DFT results

We ran r²SCAN on SrPbO3 (Pm-3m) and found that its density is 7.518 g/cm³, its mean distance to the nearest neighbour is 2.291 Å, its lattice constant a is 4.231 Å and its mean distance from the Pb site to its 6 nearest neighbours is 2.115 Å. As measured, SrPbO3 (orthorhombic distorted perovskite, Pnma) has a density of 7.79 g/cm³. We ran r²SCAN+rVV10 on GaAlPBi (Pmn21) and found that its density is 5.520 g/cm³, its mean distance to the nearest neighbour is 2.452 Å, its lattice constant a is 4.126 Å, its lattice constant b is 7.242 Å, its lattice constant c is 6.780 Å and its mean distance from the P site to its 4 nearest neighbours is 2.425 Å. When Cd5 Mg1 O6 (P31m) is calculated with GGA-PBEsol, the density is 6.168 g/cm³, the mean distance to the nearest neighbour is 2.096 Å, the lattice constant a is 6.150 Å, the lattice constant c is 5.608 Å and the mean distance from the Mg site to its 4 nearest neighbours is 1.984 Å. When Al1 Hg1 Y2 (P4/mmm) is calculated with GGA-PBEsol, the density is 7.091 g/cm³, the mean distance to the nearest neighbour is 3.125 Å, the lattice constant a is 3.573 Å, the lattice constant c is 7.437 Å and the mean distance from the Hg site to its 8 nearest neighbours is 3.161 Å. When Ni6 Pd1 Pt1 (Fm-3m) is calculated with GGA-PBEsol, the density is 11.71 g/cm³, the mean distance to the nearest neighbour is 2.540 Å, the lattice constant a is 7.184 Å and the mean distance from the Ni site to its 12 nearest neighbours is 2.540 Å. When Cd1 Te1 (Pm-3m) is calculated with r²SCAN, the density is 7.422 g/cm³, the mean distance to the nearest neighbour is 3.267 Å, the lattice constant a is 3.773 Å and the mean distance from the Cd site to its 8 nearest neighbours is 3.267 Å. Measurements on Cd1 Te1 (F-43m) find a density of 5.86 g/cm³ (300 K). When Hg1 S1 Sn3 Te3 (R3m) is calculated with GGA-PBEsol, the density is 7.217 g/cm³, the mean distance to the nearest neighbour is 2.999 Å, the lattice constant a is 4.338 Å, the lattice constant c is 41.16 Å and the mean distance from the Sn site to its 6 nearest neighbours is 3.038 Å. When Au2 Sc1 Sn2 Y1 (P3m1) is calculated with r²SCAN, the density is 9.406 g/cm³, the mean distance to the nearest neighbour is 2.825 Å, the lattice constant a is 4.608 Å, the lattice constant c is 7.346 Å and the mean distance from the Sn site to its first shell of neighbours is 3.009 Å. We ran r²SCAN on ordered Zr<sub>0.2</sub>Ti<sub>0.8</sub>N (I4/mmm) and found that its density is 5.802 g/cm³, its mean distance to the nearest neighbour is 2.097 Å, its lattice constant a is 3.058 Å, its lattice constant c is 21.59 Å and its mean distance from the Zr site to its 6 nearest neighbours is 2.191 Å. We ran r²SCAN on Ir1 Mo8 (I4/mmm) and found that its density is 11.35 g/cm³, its mean distance to the nearest neighbour is 2.699 Å, its lattice constant a is 9.398 Å, its lattice constant c is 3.181 Å and its mean distance from the Mo site to its 8 nearest neighbours is 2.724 Å. When LaZnAl2Sn (I4mm) is calculated with r²SCAN, the density is 5.691 g/cm³, the mean distance to the nearest neighbour is 2.726 Å, the lattice constant a is 4.396 Å, the lattice constant c is 11.38 Å and the mean distance from the Sn site to its 5 nearest neighbours is 2.785 Å. We ran HSE06 on MgGa2SiAs4 (C2) and found that its density is 4.411 g/cm³ and its mean distance to the nearest neighbour is 2.422 Å.